* zinc-blende GaSb [F-43m, No. 216], (111)-plane biaxial strain: +2.4%, cell clamped out of plane: r2SCAN meta-GGA (remark: doubtful: the gap is so narrow that the bands may be crossed or inverted) computed smallest direct gap 0.126 eV; vs expt.: unstrained GaSb (cubic, F-43m): band gap 0.72 eV (300 K)
* KSeO2H [P21/m]: RS-DDH computed smallest direct gap 5.172 eV
* CsZnTlF4 [I4mm]: HSE06 hybrid DFT computed smallest direct gap 5.709 eV
* AlGa₂N₄Sc [Cmmm, No. 65], biaxially strained by +3% in the (010) plane: HSE06 hybrid DFT computed smallest direct gap 1.621 eV, energy relative to the unstrained cell 17.87 meV/atom, mean in-plane stress, positive in tension 9.350 GPa
* MgNa₂Se₄Si [I-42m, No. 121]: HSE06 hybrid DFT computed smallest direct gap 2.866 eV
* γ-Ge₃N₄ [Fd-3m, No. 227]: HSE06 hybrid DFT computed smallest direct gap 3.517 eV
* Al₃As₃InP [Pmm2, No. 25], uniaxial strain ∥ [010]: -1%: r2SCAN+D3(BJ)-ATM computed smallest direct gap 1.637 eV
* H [Pa-3], at 4 GPa: GW (G₀W₀@r2SCAN) computed smallest direct gap 14.72 eV; vs expt.: H2 (solid, P63/mmc) at ambient pressure: band gap 15.0 eV (solid molecular hydrogen)